Cd2Hg2S5Zn in Imm2 by Stillinger-Weber (force field) -> lowest optical phonon at the zone centre (negative if imaginary) 43.31 cm⁻¹
MgSe6Zn5 in P3m1 by PBEsol -> elastic constant C13 37.11 GPa, elastic constant C33 115.2 GPa, elastic constant C44 19.32 GPa, Poisson's ratio (Hill average) 0.324, longitudinal speed of sound in a polycrystal 4.340 km/s, transverse speed of sound in a polycrystal 2.215 km/s
PtTe2Ti6 in P-62m by PBEsol -> density of states within about 0.2 eV of the Fermi level 0.733 states/eV per atom, shear modulus (Hill average) 57.57 GPa, Young's modulus (Hill average) 151.4 GPa, elastic constant C11 220.0 GPa, elastic constant C12 113.6 GPa, elastic constant C13 93.69 GPa
Al5AsP3Sb in R3m by PET-OMat-S (machine-learned potential) -> shear modulus (Hill average) 37.63 GPa, Young's modulus (Hill average) 95.51 GPa, elastic constant C11 121.1 GPa, elastic constant C12 42.65 GPa, elastic constant C13 37.78 GPa, elastic constant C33 143.1 GPa